DFT results

crystal & space group & case & functional & remark & energy per atom referenced to the I4/mmm structure [meV/atom] \\
\hline
Li$_{4}$Zn$_{3}$ & R$\bar{3}$m & C2/m before relaxation & rMS-RPBEl & doubtful: it includes the strain energy of another functional's geometry & -54.77 \\
PuGa & Pm$\bar{3}$m & - & r2SCAN+SOC & doubtful: it includes the strain energy of another functional's geometry & 79.32 \\